{"formula": "CuInSn2O6", "sg": "R3", "xc": "MACE-MPA-0 (machine-learned potential)", "elastic modulus C44 [GPa]": 34.48, "polycrystalline Poisson's ratio ν (Hill average)": 0.320, "polycrystalline longitudinal elastic wave velocity vl [km s⁻¹]": 5.114, "polycrystalline shear wave velocity [km s⁻¹]": 2.632, "Debye temperature ΘD from the average sound velocity [K]": 375.2}
{"formula": "CdZn7S6Se2", "sg": "#156", "xc": "Stillinger-Weber (force field)", "elastic modulus C44 [GPa]": 29.91, "polycrystalline Poisson's ratio ν (Hill average)": 0.324, "polycrystalline longitudinal elastic wave velocity vl [km s⁻¹]": 5.256, "polycrystalline shear wave velocity [km s⁻¹]": 2.680, "Debye temperature ΘD from the average sound velocity [K]": 323.1}
{"formula": "Hf2PdTe3Se3", "sg": "#146", "xc": "rVV10", "elastic modulus C44 [GPa]": 8.49, "polycrystalline Poisson's ratio ν (Hill average)": 0.312}
{"formula": "VWSe3Te", "sg": "#156", "xc": "HSE06+D3(BJ)", "elastic modulus C44 [GPa]": 27.81, "largest on-site spin moment [μB]": 1.143, "polycrystalline Poisson's ratio ν (Hill average)": 0.216}
{"formula": "ZrPdGe2", "sg": "P4/nmm", "xc": "DFT (PBEsol)", "elastic modulus C44 [GPa]": 86.05, "polycrystalline Poisson's ratio ν (Hill average)": 0.269, "polycrystalline longitudinal elastic wave velocity vl [km s⁻¹]": 5.197, "polycrystalline shear wave velocity [km s⁻¹]": 2.922, "Debye temperature ΘD from the average sound velocity [K]": 377.4}
{"formula": "Cu2Co", "sg": "P-3m1", "xc": "DFT (PBEsol)", "elastic modulus C44 [GPa]": 39.13, "largest on-site spin moment [μB]": 1.490}
{"formula": "Ba2Al3Si", "sg": "P-6m2", "xc": "PET-OMAD-S (machine-learned potential)", "elastic modulus C44 [GPa]": 27.82, "polycrystalline Poisson's ratio ν (Hill average)": 0.226, "polycrystalline longitudinal elastic wave velocity vl [km s⁻¹]": 4.524, "polycrystalline shear wave velocity [km s⁻¹]": 2.691, "Debye temperature ΘD from the average sound velocity [K]": 290.3}
{"formula": "ScW2B6", "sg": "#191", "xc": "PET-OMat-S (machine-learned potential)", "elastic modulus C44 [GPa]": 192.2, "polycrystalline Poisson's ratio ν (Hill average)": 0.239, "polycrystalline longitudinal elastic wave velocity vl [km s⁻¹]": 7.034, "polycrystalline shear wave velocity [km s⁻¹]": 4.122, "Debye temperature ΘD from the average sound velocity [K]": 652.7}